First-principles data

According to rev-vdW-DF2, a neutral Se interstitial in 2H-MoSe2 (space group P63/mmc) (24-atom cell) has a calculated electronic gap between occupied and empty levels of 0.000 eV.
At the GGA-PBE level, InGaN$_2$ (indium gallium nitride) (space group P3m1, no. 156) shows a calculated electronic gap between occupied and empty levels of 0.112 eV.
According to GGA-PBEsol, In substituting for Al in ZnAl2SnO6 (space group P-3m1) (1 in 8) has a calculated electronic gap between occupied and empty levels of 0.000 eV.
At the GGA-PBE level, Pb incorporated on the Ga sublattice ($\mathrm{Pb_{Ga}}$) in GaAlPSb (space group P3m1, no. 156) (substitution level 1/9) shows a calculated electronic gap between occupied and empty levels of 0.000 eV.
According to PBE0, P incorporated on the O sublattice ($\mathrm{P_{O}}$) (site 1 of 2) in HfZrSi$_2$O$_8$ (space group I$\bar{4}$, no. 82) (substitution level 1/16) has a calculated electronic gap between occupied and empty levels of 2.504 eV, a cell spin magnetic moment of 1 μB and a maximum atom-resolved spin moment of 0.297 μB.
According to HSE, SnGe (tin germanide) (space group P6$_3$mc, no. 186) (remark: doubtful: the step to a band edge, which was taken from another method's bands, may not hold here) has a calculated electronic gap between occupied and empty levels of 0.000 eV.
At the MS2 level, Ga substituting for Cd (next to 4 S) in Cd2SSe (space group P3m1) (25% Ga) shows a calculated electronic gap between occupied and empty levels of 0.000 eV.
At the GGA-PBE level, neutral interstitial Cu ($\mathrm{Cu_{i}}$) in Hg$_3$Zn$_2$SeTe$_4$ (space group Cm, no. 8) (30 atoms/cell) shows a calculated electronic gap between occupied and empty levels of 0.000 eV.
According to WC, a neutral Ga interstitial ($\mathrm{Ga_{i}}$) in Ga$_3$Al$_2$NP$_4$ (space group Cm, no. 8) (30 atoms/cell) has a calculated electronic gap between occupied and empty levels of 0.000 eV.
At the GGA-PBEsol level, Cd substituting for Ga in TlGaTe2 (space group I4/mcm) (1 in 8) shows a calculated electronic gap between occupied and empty levels of 0.000 eV.
At the GGA-PBEsol level, Fe incorporated on the Co sublattice ($\mathrm{Fe_{Co}}$) (site 2 of 3) in Li$_4$Co$_3$OF$_8$ (space group Cm, no. 8) (substitution level 1/9) shows a calculated electronic gap between occupied and empty levels of 0.051 eV.
According to GGA-PBEsol, a neutral Ni-site vacancy ($\mathrm{V_{Ni}}$) in nickel sulphide (space group P4$_2$/mmc, no. 131) (32 atoms/cell) has a calculated electronic gap between occupied and empty levels of 0.000 eV.
According to HSE, B substituting for Be in NaBeSb (space group P63/mmc) (under -1.6% of biaxial strain in the (0001) plane, 1 in 8) has a calculated electronic gap between occupied and empty levels of 0.000 eV.
At the PBE+D3(BJ) level, neutral As on the Al site ($\mathrm{As_{Al}}$) (site 3 of 3) in GaAl$_5$As$_6$ (gallium aluminum arsenide) (space group Pmm2, no. 25) (24 atoms/cell) shows a calculated electronic gap between occupied and empty levels of 0.150 eV.
At the PBE0 level, a neutral In-site vacancy ($\mathrm{V_{In}}$) (site 1 of 3) in In$_3$GaAl$_2$P$_6$ (indium gallium aluminum phosphide) (space group P3m1, no. 156) (36 atoms/cell) shows a calculated electronic gap between occupied and empty levels of 0.000 eV and a maximum atom-resolved spin moment of 0.101 μB.
According to r2SCAN+rVV10, substitutional N ($\mathrm{N_{C}}$) in 3R graphite (carbon) (2% N substitution) has a calculated electronic gap between occupied and empty levels of 0.000 eV.
According to LDA, MgGeN2 (space group P3m1) (under +2% of biaxial strain in the (0001) plane (on the ordered crystal's own axes)) has a calculated electronic gap between occupied and empty levels of 0.024 eV.
According to PBE+D3(BJ), Bi incorporated on the Sn sublattice ($\mathrm{Bi_{Sn}}$) (site 4 of 4) in ZrSn$_4$S$_8$Se$_2$ (space group P3m1, no. 156) (25% Bi substitution) has a calculated electronic gap between occupied and empty levels of 0.000 eV.
At the GGA-PBE level, a neutral Ge vacancy in diamond-cubic Ge (space group Fd-3m) (32-atom cell) shows a calculated electronic gap between occupied and empty levels of 0.000 eV.
According to GGA-PBEsol, Al$_2$GaBNP$_3$ (space group Amm2, no. 38) has a calculated electronic gap between occupied and empty levels of 0.000 eV.
At the LDA level, a neutral In-site vacancy ($\mathrm{V_{In}}$) (next to 4 P) in In$_3$Ga$_3$P$_5$As (space group P3m1, no. 156) (36 atoms/cell) shows a calculated electronic gap between occupied and empty levels of 0.000 eV.
According to GGA-PBEsol, a neutral In-site vacancy ($\mathrm{V_{In}}$) (site 4 of 4) in In$_4$GaAs$_2$Sb$_3$ (space group Cm, no. 8) (30 atoms/cell) has a calculated electronic gap between occupied and empty levels of 0.000 eV.
According to GGA-PBEsol, Ta2Nb2AsP3 (space group C2) has a calculated electronic gap between occupied and empty levels of 0.000 eV.
According to GGA-PBEsol, In$_3$Ga$_2$P$_2$As$_3$ (space group R3m, no. 160) has a calculated electronic gap between occupied and empty levels of 0.000 eV.
According to GGA-PBE, Cd incorporated on the In sublattice ($\mathrm{Cd_{In}}$) in In$_4$SbAs$_3$ (space group P$\bar{4}$3m, no. 215) (25% Cd substitution) has a calculated electronic gap between occupied and empty levels of 0.000 eV.
According to PBE0@PBE, substitutional Sb ($\mathrm{Sb_{S}}$) in elemental sulfur (space group P3$_1$21, no. 152) (substitution level 1/27) has a calculated electronic gap between occupied and empty levels of 2.326 eV, a cell spin magnetic moment of 1 μB and a maximum atom-resolved spin moment of 0.291 μB.
At the revTPSS level, C substituting for N (next to 3 Hf) in Hf3Ge3N8 (space group R3) (6.25% C) shows a calculated electronic gap between occupied and empty levels of 0.535 eV.
According to GGA-PBEsol, a neutral S interstitial ($\mathrm{S_{i}}$) in Cu$_2$ZnSnS$_2$Se$_2$ (space group Fmm2, no. 42) (32 atoms/cell) has a calculated electronic gap between occupied and empty levels of 0.000 eV.
According to HSE, As incorporated on the S sublattice ($\mathrm{As_{S}}$) in a sheet of Ge$_4$Se$_3$S (substitution level 1/4) (remark: doubtful: the step to a band edge, which was taken from another method's bands, may not hold here) has a calculated electronic gap between occupied and empty levels of 0.000 eV.
At the LDA level, a neutral H interstitial in cubic K2SiF6 (space group Fm-3m) (36-atom cell) shows a calculated electronic gap between occupied and empty levels of 2.739 eV.
According to r²SCAN, vanadium incorporated on the Mo sublattice in WMoO$_6$ (tungsten molybdenum oxide) (space group P4cc, no. 103) (substitution level 1/4) has a calculated electronic gap between occupied and empty levels of 0.000 eV.
At the GGA-PBEsol level, a neutral Ga vacancy in GaNbC2 (space group P63mc) (32-atom cell) shows a calculated electronic gap between occupied and empty levels of 0.000 eV.